Relaxed structures from a DFT study of randomly placed F atoms on C sites in WC (P-6m2); 11.8 per 100 lattice sites, or 24% of the C sites

They can include metastable forms, forms that only their symmetry keeps from distorting, and reference structures, such as a clean host or a free molecule. Many lattices were held, and may come from another functional. Learned potentials proposed many of the starting structures, and made any amorphous part.

A periodic cell (78 C, 24 F and 102 W atoms), relaxed in PBEsol with the lattice free:
204
Lattice="8.8328 0.1491 -8.8415 5.8519 10.0343 5.6802 7.2276 -7.6537 8.8371" pbc="T T T"
W 8.862 0.145 -5.911
W 10.225 2.636 -5.902
F 10.439 4.595 -4.82
C 7.412 -0.705 -4.485
C 11.649 1.808 -4.486
C 8.805 1.858 -4.473
C 11.703 -3.316 -4.371
C 10.256 -0.748 -4.436
F 11.826 6.654 -4.269
W 5.927 0.107 -3.066
W 11.677 0.113 -3.054
W 13.147 2.589 -3.071
W 14.705 10.154 -3.127
W 13.175 -2.537 -2.998
W 10.271 -2.438 -2.967
W 8.812 0.082 -3.007
W 7.345 2.549 -2.968
W 13.299 7.68 -3.048
W 10.241 2.538 -2.947
W 11.743 5.032 -2.949
W 8.827 5.069 -2.919
C 11.805 6.849 -1.7
C 13.283 9.346 -1.702
C 4.482 -0.811 -1.603
C 7.361 -0.775 -1.587
C 5.909 1.73 -1.575
C 11.7 1.693 -1.565
C 14.573 1.715 -1.618
C 7.283 4.157 -1.556
C 10.268 4.201 -1.575
C 13.215 4.27 -1.626
C 14.711 6.798 -1.622
C 8.778 -3.27 -1.53
C 11.698 -3.293 -1.518
C 14.608 -3.345 -1.503
F 13.133 -0.944 -1.476
C 10.284 -0.757 -1.545
C 8.792 1.708 -1.537
W 8.718 5.198 -0.463
W 13.178 2.535 -0.268
W 11.734 5.195 -0.329
W 10.507 7.745 -0.293
W 2.938 -0.073 -0.212
W 5.897 0.055 -0.202
W 10.222 2.545 -0.183
W 4.484 2.57 -0.191
W 16.009 2.6 -0.211
W 14.727 5.145 -0.24
W 16.143 7.619 -0.172
W 13.28 7.653 -0.234
W 11.69 -4.954 -0.061
W 16.004 -2.478 -0.075
W 7.437 -2.36 -0.136
W 10.226 -2.446 -0.098
W 8.77 0.053 -0.09
W 14.646 0.095 -0.106
W 7.331 2.53 -0.135
W 14.621 -5.002 -0.03
W 13.129 -2.529 -0.037
W 11.602 0.146 -0.047
F 13.274 4.347 0.988
F 10.067 4.624 1.004
F 5.879 -3.133 1.061
F 3.1 1.627 1.066
F 17.52 1.693 1.066
C 11.84 6.767 1.125
C 10.326 9.386 1.143
C 14.698 6.752 1.244
C 17.523 -3.358 1.307
C 13.095 -0.733 1.268
C 16.087 -0.728 1.282
C 14.552 1.803 1.271
C 4.435 4.145 1.336
C 16.068 4.234 1.304
C 13.2 -5.814 1.403
C 8.722 -3.314 1.395
C 11.659 -3.277 1.352
C 14.578 -3.311 1.358
C 7.253 -0.828 1.409
C 10.208 -0.759 1.363
C 5.81 1.677 1.353
C 8.802 1.756 1.398
C 16.111 -5.863 1.453
C 1.543 -0.794 1.517
F 8.623 6.303 1.644
F 11.569 3.204 1.674
C 5.997 6.368 1.719
F 4.326 -1.237 1.78
F 7.4 4.109 1.757
W 10.545 7.743 2.416
W 16.073 -2.38 2.64
W 14.593 0.097 2.627
W 13.248 7.628 2.583
W 13.068 -2.388 2.664
W 8.718 -5.002 2.782
W 11.751 -4.952 2.772
W 14.62 -5.019 2.832
W 10.207 -2.503 2.837
W 8.776 0.009 2.756
W 11.648 0.029 2.769
W 17.448 0.031 2.77
W 5.782 0.051 2.788
W 15.978 2.614 2.775
W 17.529 5.047 2.765
W 14.618 5.096 2.797
W 8.8 9.931 2.829
W 13.229 -7.476 2.878
W 7.311 -2.627 2.881
W 7.275 2.363 2.945
W 4.353 2.476 2.926
W 13.173 2.448 2.952
W 18.915 2.584 2.955
W 5.779 4.902 3.026
W 11.634 4.908 3
W 2.862 -0.058 3.074
W 10.131 2.458 3.064
W 7.327 7.402 3.055
W 4.346 -2.731 3.158
W 8.812 4.797 3.161
F 9.359 6.848 3.787
F 14.584 -3.127 3.948
C 16.124 -0.894 4.227
C 20.474 1.635 4.227
C 17.486 1.707 4.23
C 16.047 4.234 4.197
C 18.999 4.225 4.234
C 13.154 -5.805 4.331
C 8.724 -3.439 4.33
C 11.766 -3.303 4.269
C 10.209 -0.848 4.28
C 5.817 1.583 4.321
C 11.707 1.589 4.338
C 13.142 4.182 4.292
C 7.286 9.13 4.252
C 4.369 -0.915 4.43
C 8.702 1.545 4.37
C 4.278 4.145 4.359
C 7.279 4.069 4.422
C 5.811 6.626 4.359
C 5.82 -3.508 4.468
F 7.334 -1.108 4.507
C 10.22 4.114 4.465
F 11.596 6.461 4.499
F 10.096 -6.117 4.711
F 13.421 -0.816 4.743
F 14.628 1.234 5.008
W 10.293 -2.534 5.63
W 14.592 5.062 5.641
W 9.924 7.668 5.637
W 17.518 0.051 5.685
W 19.036 2.53 5.675
W 12.999 2.553 5.75
W 16.199 2.608 5.696
W 11.717 -5.042 5.806
W 8.752 -0.081 5.802
W 5.783 -0.004 5.757
W 11.595 -0.028 5.787
W 7.245 2.413 5.808
W 10.156 2.419 5.812
W 5.836 4.957 5.804
W 5.777 -5.185 5.934
W 8.597 -5.18 5.9
W 7.192 -2.748 5.879
W 13.091 -2.614 5.925
W 11.645 4.833 5.86
W 8.722 4.915 5.879
W 7.297 7.516 5.857
W 14.899 -0.485 6.207
C 16.108 4.309 7.029
F 9.028 -3.269 7.063
C 10.151 -0.979 7.142
C 17.608 1.695 7.076
C 11.647 -3.407 7.237
C 7.194 -0.976 7.205
C 8.683 1.571 7.238
C 11.597 1.651 7.194
F 14.294 1.72 7.233
C 7.27 4.096 7.248
C 13.098 4.188 7.194
C 10.162 -5.931 7.279
C 13.052 -0.866 7.297
C 10.196 4.119 7.265
C 8.788 6.62 7.257
C 7.228 -5.988 7.374
F 15.602 -0.102 8.25
W 16.403 2.749 8.398
W 11.492 -0.049 8.526
W 8.679 -0.202 8.582
W 10.156 2.464 8.571
W 13.005 2.552 8.641
W 10.209 -2.58 8.747
W 13.07 -2.575 8.668
W 8.722 4.919 8.722
W 8.628 -5.191 8.802
W 11.643 4.842 8.795
W 13.789 0.05 9.313
F 14.944 1.871 9.509
C 10.192 -0.856 10.128
C 13.143 3.933 10.199
C 10.137 4.008 10.188
F 11.179 1.651 10.29
W 10.226 -2.609 11.42
W 11.739 -0.193 11.589
W 13.143 2.294 11.714

A periodic cell (78 C, 24 F and 102 W atoms), relaxed in PBEsol with the lattice free:
204
Lattice="-5.8635 10.0868 -2.9473 -5.8113 -0.0112 11.6433 10.3149 7.5945 5.8879" pbc="T T T"
W -5.764 10.087 -2.843
C -4.276 9.272 -1.49
W -1.425 7.535 -0.053
W -4.257 7.561 -0.124
W -5.765 10.102 0.005
W -2.873 10.051 0.026
W -1.433 12.659 0.035
W -2.889 5.06 0.147
W -1.384 2.486 0.197
F 0.102 11.481 1.119
C -4.344 9.204 1.424
C -1.348 9.236 1.409
C -2.854 11.779 1.447
C 0.087 1.704 1.522
C -1.387 4.205 1.498
C 1.499 4.177 1.522
C -2.894 6.728 1.454
C 0.112 6.775 1.456
C -7.24 9.197 1.461
F 1.46 9.239 1.859
F 1.747 14.327 2.052
W -4.371 7.632 2.847
W -1.349 7.574 2.806
W -2.865 10.05 2.798
W -2.882 4.976 2.874
W 0.049 5.047 2.94
W -8.663 10.103 2.912
W -5.775 10.09 2.886
W 4.448 12.602 2.891
W -1.414 2.518 2.976
W 1.488 2.535 3.026
W 2.959 4.98 3.029
W -1.458 12.645 3.009
W 1.53 7.48 3.076
W 4.497 7.556 3.144
W -0.013 10.115 3.057
W 3.029 10.068 3.118
W 1.606 12.447 3.101
W 3.261 15.226 3.134
F 6.029 11.733 4.04
F -2.904 6.754 4.085
C -5.791 6.75 4.348
C -4.299 9.213 4.296
C -1.433 9.178 4.325
C -5.785 11.763 4.329
C -2.885 1.664 4.385
C 0.038 1.685 4.395
C -4.307 4.177 4.396
C -1.423 4.239 4.387
C 1.482 4.189 4.408
C 0.031 6.724 4.366
C 2.99 6.653 4.443
C 1.531 9.193 4.427
C -7.245 9.275 4.366
C 3.123 11.712 4.44
C 0.061 11.751 4.413
C 4.645 14.205 4.398
C -1.464 14.284 4.408
F 1.199 14.383 4.377
C 4.498 4.144 4.453
C 5.953 6.704 4.467
C 4.596 9.294 4.483
C 3.1 16.878 4.471
F 7.428 9.167 4.855
F -2.567 11.881 4.96
W -5.891 5.074 5.696
W -2.869 9.882 5.744
W 3.341 15.263 5.741
W -1.386 2.512 5.84
W 1.491 2.512 5.789
W 0.039 5.038 5.828
W 1.542 7.526 5.839
W -7.27 7.576 5.794
W -4.375 7.555 5.835
W 0.075 10.032 5.772
W -8.698 10.094 5.809
W -5.79 10.087 5.759
W 1.57 12.409 5.843
W -4.465 12.657 5.759
W -4.225 2.497 5.876
W -2.786 5.009 5.874
W 2.97 5.012 5.878
W 5.771 5.106 5.875
W -1.365 7.549 5.863
W 4.451 7.541 5.893
W 3.028 10.055 5.875
W 4.49 12.536 5.872
W -0.116 15.287 5.925
W -0.984 12.809 6.047
W 7.414 7.463 6.077
W 5.893 10.067 6.075
F 1.79 14.362 6.709
F -4.564 4.33 7.057
C -5.826 6.712 7.213
C 0.076 6.722 7.24
C -10.185 9.226 7.245
C -7.258 9.223 7.211
C -4.354 9.23 7.189
C 1.524 9.236 7.246
C -1.377 9.27 7.213
C -5.822 11.788 7.205
F -3.104 11.755 7.193
C -2.826 1.722 7.316
C -1.429 4.184 7.298
C 1.492 4.167 7.278
C -2.862 6.692 7.263
C 2.974 6.685 7.309
C 3.023 11.87 7.345
C 5.905 6.753 7.357
C 4.469 9.243 7.369
C 7.434 9.231 7.443
C 5.93 11.788 7.378
C -1.424 14.466 7.388
F 4.323 14.256 7.622
F -1.016 11.91 7.979
W -4.381 7.574 8.589
W -1.36 7.604 8.608
W 1.499 7.56 8.641
W -8.716 9.995 8.606
W 0.091 10.026 8.594
W -5.825 10.082 8.612
W -1.404 2.518 8.724
W 0.056 5.045 8.71
W 2.946 5.006 8.718
W -5.796 5.076 8.721
W -7.265 7.537 8.664
W 4.437 7.515 8.678
W -2.889 9.995 8.668
W 2.911 10.147 8.668
W -4.426 12.628 8.69
W -4.273 2.527 8.847
W -2.788 5.034 8.769
W 6.001 10.116 8.817
W 1.687 12.727 8.8
W 0.139 15.245 8.821
W 7.45 7.575 8.87
W 4.491 12.546 8.872
W 2.995 15.209 8.944
W -1.558 13.394 9.405
F 0.107 11.614 9.949
F -8.755 11.691 9.894
C -4.362 9.212 9.983
F 4.267 9.221 9.976
C -1.328 9.273 10.041
C -2.834 11.745 10.046
C -4.512 14.278 10.044
C -8.659 6.604 10.125
C -5.824 6.67 10.11
C 0.01 6.741 10.078
C -7.306 9.214 10.087
C 1.561 9.241 10.102
C -5.903 11.769 10.055
C -2.863 1.664 10.2
C -4.354 4.214 10.187
C -1.416 4.207 10.176
C 1.469 4.217 10.178
C 2.976 11.774 10.222
C 0.248 16.88 10.248
C -5.868 1.7 10.265
C 5.966 6.833 10.277
C 1.558 14.345 10.269
F -2.868 6.468 10.443
F 3.344 7.002 10.681
W -4.546 7.676 11.427
W -5.83 9.956 11.353
W -2.882 10.069 11.357
W -4.321 12.458 11.417
F -1.665 15.949 11.358
W -1.243 7.675 11.492
W 1.3 7.701 11.547
W -4.395 2.549 11.608
W -1.376 2.532 11.566
W -0.037 5.069 11.605
W 2.807 5.068 11.619
W 0.131 10.116 11.56
W -3.215 14.617 11.631
W -2.894 4.847 11.727
W -5.749 5.046 11.693
W 3.013 10.132 11.707
W 1.601 12.684 11.712
W 0.159 15.064 11.677
W 4.789 7.763 11.908
W -1.522 12.526 11.862
F -3.007 6.949 12.655
F 2.652 6.754 12.89
F -2.181 9.021 13.011
C 1.525 9.289 13
C -1.478 4.141 13.132
C -0.089 6.749 13.066
C 0.116 11.778 13.06
C 3.08 11.833 13.102
C 1.592 14.315 13.112
C 4.652 9.421 13.178
C -3.024 11.63 13.186
C -1.386 14.24 13.185
W 1.248 7.662 14.389
W 0.113 10.035 14.367
W 3.056 10.057 14.392
W 1.635 12.663 14.429
W -0.007 5.034 14.482
W 4.647 7.823 14.607
W 0.168 15.12 14.572
F 2.809 7.093 15.613
F 2.446 11.284 16.036

A periodic cell (78 C, 24 F and 102 W atoms), relaxed in PBEsol with the lattice free:
204
Lattice="-7.301 7.6206 5.8321 -10.3675 -7.6565 -3.0554 1.5358 -7.4916 11.5907" pbc="T T T"
C -7.357 -5.902 -1.53
F -10.043 -5.71 -1.311
W -10.381 -7.927 -0.412
W -5.884 -5.078 -0.07
W -7.378 -2.609 -0.121
W -4.447 -2.545 -0.087
W -8.697 -4.988 0.027
W -12.295 -4.545 0.18
F -10.634 -6.347 0.807
C -8.93 -8.392 1.247
F -13.206 -1.644 1.273
C -1.548 -0.922 1.273
C -4.464 -0.833 1.322
C -7.32 -5.93 1.355
C -2.988 -3.371 1.366
C -5.873 -3.348 1.374
C -10.225 -0.894 1.39
C -8.753 -3.366 1.453
F -7.075 -0.733 1.579
C -11.546 -3.464 1.677
F -14.846 -3.395 1.69
F -1.826 1.556 1.912
W -8.985 -10.105 2.557
W -2.992 -0.127 2.599
W -15.138 0.309 2.615
W -7.334 -7.594 2.699
W -1.481 -2.561 2.743
W -4.562 2.691 2.717
W -10.304 -7.469 2.785
W -8.733 -5.116 2.808
W -5.855 -5.05 2.807
W -2.949 -5.043 2.835
W -7.237 -2.563 2.813
W -4.392 -2.514 2.813
W -8.831 -0.017 2.807
W -13.123 -2.752 2.947
W -10.25 -2.496 2.865
W -5.745 0.122 2.941
W -11.413 0.211 2.914
W -11.641 -5.029 3.07
F -13.405 -0.634 3.366
F -7.381 4.092 3.905
C -10.302 -10.958 4.135
F -2.612 1.218 4.071
C -11.699 -8.428 4.176
C -7.288 -5.986 4.225
C -5.842 -3.343 4.241
C -16.155 -0.811 4.161
C -5.892 -8.513 4.257
C -10.142 -5.975 4.293
C -13.228 -5.91 4.338
C -4.402 -5.881 4.271
C -14.691 -3.398 4.312
C -2.885 -3.307 4.272
C -0.038 -3.311 4.292
C -7.277 -0.786 4.269
C -4.294 -0.786 4.28
C -10.226 4.201 4.309
C -11.708 -3.293 4.372
C -10.236 -0.764 4.389
C -11.681 1.764 4.363
C -5.786 1.843 4.356
F -8.624 -8.674 4.495
F -8.962 -3.12 4.529
F -1.452 -0.704 4.627
F -8.645 1.794 4.648
W -4.407 -7.653 5.635
W -8.709 -5.22 5.619
W -5.895 -5 5.615
W -10.345 -7.572 5.716
W -14.72 -5.125 5.72
W -11.696 -5.043 5.737
W -2.895 -4.973 5.651
W -16.175 -2.53 5.659
W -4.355 -2.48 5.701
W -7.137 -2.391 5.689
W -14.691 0.03 5.719
W -5.808 0.062 5.747
W -7.234 -7.598 5.76
W -13.245 -2.544 5.756
W -1.441 -2.522 5.798
W -10.42 -2.357 5.825
W -8.743 -0.007 5.832
W -11.696 0.078 5.802
W -10.281 2.601 5.837
W -8.825 5.037 5.793
W -8.812 -10.236 5.869
W -5.843 -10.122 5.888
W -2.926 0.113 5.923
W -7.2 2.591 5.956
W -4.322 2.551 5.97
W -5.876 5.135 5.971
F -8.619 -3.431 6.763
F -4.388 -5.958 6.996
C -10.186 -5.876 7.037
C -9.014 -13.535 7.147
C -10.344 -10.977 7.059
C -8.817 -8.427 7.147
C -7.228 -5.896 7.105
C -14.723 -3.408 7.118
C -5.815 -3.327 7.133
C -13.196 -0.773 7.133
C -5.804 -8.434 7.175
C -2.974 -8.347 7.171
C -1.506 -5.824 7.166
C -2.907 -3.354 7.151
C -11.777 -3.246 7.151
C -7.298 -0.821 7.203
C -4.384 -0.808 7.178
C -10.244 -0.745 7.22
C -11.714 1.746 7.224
C -8.77 1.73 7.239
C -7.345 -10.965 7.251
C -5.812 1.735 7.279
C -7.295 4.247 7.26
W -13.724 -7.369 8.109
W -11.827 -10.262 8.376
W -10.466 -12.651 8.458
W -7.28 -7.634 8.539
W -14.988 -5.117 8.453
W -8.706 -5.028 8.522
W -11.138 -4.699 8.481
W -13.244 -2.383 8.498
W -8.844 -10.093 8.638
F -11.847 -8.06 8.569
W -1.507 -7.508 8.584
W -9.839 -7.269 8.637
F -12.966 -5.588 8.588
W 0.003 -4.995 8.647
W -5.851 -4.914 8.574
W -4.385 -2.5 8.575
W -1.42 -2.481 8.588
W -2.917 -0.057 8.617
W -5.891 0.043 8.633
W -7.397 -12.544 8.68
W -5.869 -10.077 8.672
W -4.404 -7.576 8.671
W -2.886 -4.962 8.652
W -7.316 -2.455 8.688
W -10.252 -2.356 8.68
W -11.737 0.061 8.653
W -8.784 0.073 8.663
W -7.316 2.594 8.705
F -14.858 -3.297 9.697
C -10.343 -10.964 9.919
C -2.937 -8.372 10.044
F -11.244 -6.1 10.021
C -4.415 -5.818 9.996
F -12.657 -3.877 9.994
C -5.887 -3.33 10.044
C -2.905 -3.29 10.003
C -4.518 -0.855 9.977
C -7.335 -10.872 10.122
C -4.365 -10.878 10.079
C -8.766 -8.368 10.137
C -5.862 -8.387 10.094
C -1.48 -5.83 10.061
C -8.813 -3.339 10.081
C -10.272 -0.779 10.112
C -7.36 -0.778 10.068
C -5.936 1.742 10.109
C -8.79 1.77 10.099
F -7.28 -5.78 10.26
F -11.664 -8.09 10.753
F -13.286 -5.871 10.813
W -11.959 -10.15 11.067
W -1.483 -7.555 11.425
W -4.328 -7.484 11.437
W -2.952 -4.973 11.435
W -4.433 -2.454 11.428
W -13.661 -7.806 11.454
W -7.332 -7.601 11.516
W -5.797 -4.977 11.535
W -7.339 -2.443 11.497
W -8.818 0.101 11.544
W -5.972 0.058 11.508
W -8.754 -10.064 11.563
W -8.805 -4.898 11.627
W -10.222 -2.439 11.592
W -7.359 2.616 11.574
W -9.955 -7.323 11.679
W -11.506 -4.755 11.731
W -14.863 -5.083 11.815
F -12.24 -6.986 12.657
C -2.986 -3.28 12.787
C -4.419 -0.722 12.84
C -7.282 -5.863 12.934
C -4.32 -5.833 12.902
C -5.889 -3.294 12.865
C -8.784 -3.217 12.99
C -7.383 -0.754 12.97
C -10.204 -5.671 13.067
C -11.675 -3.235 13.124
C -5.846 1.805 13.071
W -5.802 -5.058 14.228
W -4.435 -2.431 14.187
W -7.364 -2.412 14.346
W -8.729 -4.899 14.395
W -5.949 0.078 14.414
W -11.648 -4.898 14.534
W -10.217 -2.414 14.472
C -7.356 -0.818 15.845
C -4.498 -0.983 15.891
W -5.887 -0.031 17.27
